- In3GaAs4 (P-4m2), +1.5% biaxial strain in the (110) plane: PET-OMAD-S (machine-learned potential) E_strained − E_unstrained 2.524 meV atom⁻¹, mean in-plane stress (negative in compression) 1.016 GPa
- GaTi3 (Pmmn): HSE06 theoretical band gap 0.0 eV
- half-Heusler RhHfAs: PBEsol E_f -1.0 eV atom⁻¹
- orthorhombic BaSi2, +1% uniaxial deformation along [001]: r2SCAN (remark: doubtful) static k value 17
- Ba2SbBr (R-3m): PBEsol lowest q = 0 optical phonon frequency ν_opt (minus sign if imaginary) 63.56 cm-1
- Mg3Rh2Ni (Cmmm): r2SCAN E_f -0.4 eV atom⁻¹
- O1-NiO2: SevenNet-0+D3(BJ) (machine-learned potential) (remark: without LO-TO splitting) top zone-centre optical mode 527 cm-1
- GaK4Br5 (I4), (001)-plane biaxial strain: +1%: r2SCAN perpendicular strain ε⊥ along the (001) normal -0.249 %
- AlB4Sb5 (R3m): WC (remark: doubtful: it includes the strain energy of another functional's geometry) E_f 0.4 eV atom⁻¹
- AlLa3S6 (P3m1): PET-OMAD-S+D3(BJ) (machine-learned potential) E_f -1.7 eV atom⁻¹
- Ga7NAs6 (R3): PBEsol (remark: doubtful: the gap is so narrow that the bands may be inverted) electron effective mass m* 0.02 m_0
- Hg4SnSe5 (I-4): HSE06 theoretical band gap 1.1 eV